{"formula": "beta-bismuth tetratitanate", "case": "As substituting for Bi (As_Bi), 1 in 6", "xc": "GGA-PBEsol", "remark": "doubtful: the cell isn't fully relaxed", "theoretical widest gap near the Fermi level [eV]": 2.262, "theoretical gap between filled and empty levels [eV]": 2.262, "experiment": "undoped Bi2Ti4O11 (monoclinic, C2/c): optical gap 3.24 eV (powder, UV-Vis diffuse reflectance)"}
{"formula": "Sr2NiPoO6", "sg": "#12", "case": "S substituting for O (S_O) (5-fold site), 1 in 18", "xc": "HSE", "substitution energy [eV]": 2.47}
{"formula": "FeMnCo2Ni8 intermetallic", "sg": "#162", "xc": "PBEsol+SOC", "net magnetic moment [μB/atom]": 1.15}
{"formula": "TaPd intermetallic", "sg": "#129", "case": "W substituting for Ta (W_Ta), 1 in 16", "xc": "r²SCAN", "lattice constant a [Å]": 3.289, "lattice constant c [Å]": 6.039, "mean distance from the doped site to its 14 nearest neighbours [Å]": 2.960, "change in volume per atom [%]": -0.376}
{"formula": "La2Pt4Al3Si", "sg": "P-4m2", "case": "neutral Pt interstitial, 30-atom cell, from the pure elements", "xc": "PET-OMAD-S (machine-learned potential)", "formation energy [eV]": 0.76}
{"formula": "YLuCl2Br4", "sg": "C2", "xc": "HSE06+D3(BJ)", "remark": "doubtful: it includes the strain energy of another functional's geometry", "energy of mixing from YClBr2 and LuClBr2 in the C2/m structure [meV/atom]": -0.027}
{"formula": "spinel magnesium orthosilicate", "case": "Sc substituting for Mg (Sc_Mg), 1 in 8", "xc": "DD-r2SCANH", "theoretical widest gap near the Fermi level [eV]": 5.152, "theoretical gap between filled and empty levels [eV]": 3.241, "net spin moment of the cell [μB]": 1, "largest spin moment on one atom [μB]": 0.519, "experiment": "undoped Mg2SiO4 (forsterite, Pnma): band gap 7.8 eV"}
{"formula": "TiRhPdGa intermetallic", "sg": "#119", "case": "In substituting for Ga (In_Ga), 1 in 8", "xc": "rev-vdW-DF2", "remark": "doubtful: it includes the strain energy of another functional's geometry", "substitution energy [eV]": 0.79}